Compound & Case & Functional & Shortest bond length between an O atom of the adsorbate and an Sn atom of the surface [Å] & Largest change in O-H bond length on adsorption [Å] & Largest change in C-O bond length on adsorption [Å] & Largest change in C–C bond distance upon adsorption [Å] \\
\hline
acetylacetone (enol) adsorbed on fluorinated rutile SnO2(110), with 4.7 terminal F and 4.7 bridging F per nm² & coverage 0.78 per nm², intact & r²SCAN+rVV10 & 2.23 & -0.058 & 0.025 & -0.019 \\